First-principles data

- bare Cu(111), reaction Ta(NMe2)5 → C10H29N5Ta* + H* (by C-H scission; Ta(NMe2)5 = pentakis(dimethylamido)tantalum) at a full inhibitor layer of acetic acid (bound by AcOH → C2H3O2* + ½ H2; 6.7 per nm²), 1.48 nm² cell, gas at 10 Pa: transition-state theory on rev-vdW-DF2//r2SCAN+rVV10 (remark: not checked against measurements; a higher saddle may lie on the way; a product has no bond to the surface, and might desorb; the inhibitors move aside, over an unknown barrier; with estimated vibrations) log10 kr (reverse reaction, kr in s⁻¹) at 250 °C 2.3
- indium gallium zinc oxide (ZnInGaO4) (space group R3m, no. 160), Nb substitutional on In, ordered model, charge +2, no free-carrier scattering, 1e20 defects/cm³, averaged over directions: HSE06 (partly with r2SCAN force constants) + T-matrix and Boltzmann transport (remark: the same calculation in r2SCAN missed its lab check on dopants that give free carriers; the defect's scattering is probably a little low; the change in the bonds probably reaches beyond the atoms calculated; the real, disordered material conducts heat much less well) kL (T = 300 K, boundary scattering length 20 nm) 5.04 W/m-K, kL (T = 300 K, boundary scattering length 100 nm) 8.44 W/m-K, kL (T = 300 K, boundary scattering length 1000 nm) 13.9 W/m-K
- interstitial N2 molecule in a-InGaZnO of composition In:Ga:Zn = 2:1:2, Fermi level at the conduction band minimum, against N2 gas: r2SCAN (remark: a learned potential made the glass; not checked against measurements; without dispersion) σ(E_f) across void-adjacent sites for q = 0 0.47 eV
- a free-standing (110) film of 2 cation layers cut from non-polar orthorhombic (Pbcn) HfO2, indexed on a 4.9 × 5.7 × 5.2 Å cell, bare: HSE06 on r2SCAN+rVV10 geometries (remark: not checked against measurements; the k-mesh can miss a band edge) bulk-referenced electron affinity (average of the two surfaces) 1.36 eV